Calculated properties

| formula | space group | functional | volume [Å³/atom] |
|---|---|---|---|
| WZrSe4 | P-6m2, no. 187 | PBE+D3(BJ) | 21.9 |